Calculated properties

Within DFT-PBE, Y5CoSb3 (P63/mcm) is found to have a maximum local spin moment of 0.330 μ_B.
Within HSE06@PBE, SnGeSi2O8 (#5) (under biaxial strain of +3% in the (001) plane, other dimensions fixed) is found to have a computed minimum vertical band gap of 5.139 eV.